[PET-OMat-S (machine-learned potential)] tetragonal Ni2MnMgC (space group P4/mmm) (remark: not the ground state): formation energy from the elements = -0.1 eV atom⁻¹
[PET-OMAD-S (machine-learned potential)] tetragonal Ga5NP4 (space group I-4): polycrystalline shear modulus in the Voigt-Reuss-Hill approximation = 53.02 GPa, Young's modulus (Voigt–Reuss–Hill average) = 133.6 GPa, elastic constant C11 = 151.2 GPa, elastic constant C12 = 55.78 GPa, elastic constant C13 = 69.29 GPa, elastic constant C33 = 142.0 GPa
[HSE] rhombohedral IrBaGe2 (space group R-3m): formation energy from the elements = -0.6 eV atom⁻¹
[HSEsol] tetragonal Ba4PBiO (space group I4mm) (remark: without LO-TO splitting): ω_max(Γ) = 292 cm⁻¹